Ag2PdO2 (C2/m, no. 12), neutral vacancy on the Ag sublattice (V_Ag), 35-atom cell by HSE06 (remark: doubtful: the run may have ended in a false, metastable or unconverged electronic or spin state) → theoretical occupied-unoccupied gap 0.000 eV
MnCo3Al2 (P4/mmm, no. 123), (101) surface plane, 10.7 Å film by r2SCAN (remark: doubtful: the cell isn't fully relaxed) → vacuum work function 3.98 eV
La3CePt16In4 (P-43m, no. 215) by MACE-MPA-0 (machine-learned potential) → polycrystalline shear wave velocity 1.841 km s⁻¹, θD from elastic constants 229.9 K
Na2GaI3 (Immm, no. 71), S on the I site (S_I) (site 2 of 2), 1 in 27 by r2SCAN → substitutional energy 1.29 eV
SrIn2SnO6, slab cut parallel to the (11-20) plane, about 11 Å thick (on the ordered crystal's own axes), with S for the outermost O by HSEsol → valence band maximum below the vacuum level 7.19 eV
MgZn2S2Se (Imm2) by LDA (remark: doubtful: it includes the strain energy of another functional's geometry) → E_f -0.98 eV/atom
Li2TlGaSe4 (I-4, no. 82), neutral vacancy on the Ga sublattice (V_Ga), 64-atom cell by r2SCAN → M_tot per cell 1 μB, largest local magnetic moment (spin contribution) 0.194 μB
Ca3SiO (Pm-3m, no. 221) by r2SCAN → E_onset (α = 10 μm⁻¹) 0.482 eV, R(589 nm) 27.77 %, refractive index at 589 nm 2.933, imaginary part of the refractive index at 589 nm 0.881, refractive index at 193 nm 1.240, imaginary part of the refractive index at 193 nm 1.436